DFT results

With PBE, we obtain for a (10-10) film of Ta₂WN₃ (approximately 9 Å thick, indexed in the ordered unit cell, with C on the outermost N sites) a density of states within about 0.2 eV of the Fermi level of 0.473 states/eV per atom.
With PBE, we obtain for the (001) facet of B1 InN (t_film = 4.7 Å) a density of states within about 0.2 eV of the Fermi level of 0.093 states/eV per atom.
Calculations on a (111) film of Rh (thickness of about 11 Å, with substitution of the outermost Rh by Ir) with WC yield a density of states within about 0.2 eV of the Fermi level of 1.267 states/eV per atom.
Calculations on CaZn₂Ge₂ (P4/nmm, tetragonal) with LDA yield a density of states within about 0.2 eV of the Fermi level of 0.197 states/eV per atom.
With PBEsol, we obtain for the (11-20) surface of CoPtCu (P3m1) (5.3 Å film) a density of states within about 0.2 eV of the Fermi level of 1.050 states/eV per atom, a spin polarisation near the Fermi level of -62.07 % and a largest spin moment on one atom of 1.981 μB.
Calculations on ThRh₂ (P6₃/mmc, hexagonal) with PBEsol yield a density of states within about 0.2 eV of the Fermi level of 0.262 states/eV per atom.
Calculations on the (110) surface of B2 AlRu (Pm-3m) (10.5 Å film) with PBE yield a density of states within about 0.2 eV of the Fermi level of 0.934 states/eV per atom.
With PBE, we obtain for the (001) surface of MgCuAl2 (Cmcm) (3.5 Å film) a density of states within about 0.2 eV of the Fermi level of 0.815 states/eV per atom.
Calculations on the (110) facet of MnCoSn₂ (Fm-3m, cubic) (t_film = 8.9 Å) with PBEsol (remark: not the ground state) yield a density of states within about 0.2 eV of the Fermi level of 0.673 states/eV per atom and a largest spin moment on one atom of 3.509 μB.
With optB88-vdW, we obtain for the (11-20) facet of TiTaC (P3m1, trigonal) (t_film = 10.7 Å) a density of states within about 0.2 eV of the Fermi level of 0.810 states/eV per atom.
Calculations on a (010) film of VNi₂ (thickness of about 7 Å, with substitution of the outermost V by Cr) with PBE yield a density of states within about 0.2 eV of the Fermi level of 1.291 states/eV per atom, a spin polarisation near the Fermi level of -0.46 % and a largest spin moment on one atom of 2.696 μB.
With r2SCAN, we obtain for the (100) facet of Ni₃IrGe₂Si₂ (I4mm, tetragonal) (t_film = 6.9 Å) a density of states within about 0.2 eV of the Fermi level of 0.481 states/eV per atom.
With PBE, we obtain for the (110) facet of Al (t_film = 4.3 Å) (remark: doubtful) a density of states within about 0.2 eV of the Fermi level of 0.468 states/eV per atom.
Calculations on the (001) facet of FeB-type YNi (Pnma, orthorhombic) (t_film = 10.8 Å) with PBEsol (remark: doubtful: the k-mesh, or the interpolation on it, may be too coarse) yield a density of states within about 0.2 eV of the Fermi level of 0.682 states/eV per atom.
With r2SCAN, we obtain for a (001) film of YS (~11 Å thick) a density of states within about 0.2 eV of the Fermi level of 0.494 states/eV per atom.
Calculations on the (10-10) surface of Hf2S (P63/mmc) (5.9 Å film) with PBE yield a density of states within about 0.2 eV of the Fermi level of 1.235 states/eV per atom.